## Sr2CuTeO6 (space group #87)
r2SCAN meta-GGA results
magnetic moment per atom: 0.10 Bohr magnetons per atom